First-principles data

orthorhombic HfO2 (hafnium oxide) (Pca21), substitutional nitrogen impurity at the oxygen site neighboring a substitutional aluminum impurity at the hafnium site, charge +3, spin 1/2, on the O site with 3 Hf at a mean 2.10 Å, about C1 symmetry, nucleus: Hf with 7 O at 2.08 to 2.28 Å, 3.01 Å from the atom with the most spin
functional: DD-PBE0 on HSE06 geometries
remark: the electron may be partly the host's own; the isotropic part lacks core polarization
isotropic ¹⁷⁷Hf hyperfine coupling a: 6.15 MHz
axial ¹⁷⁷Hf hyperfine coupling b (A∥ = a + 2b): 0.93 MHz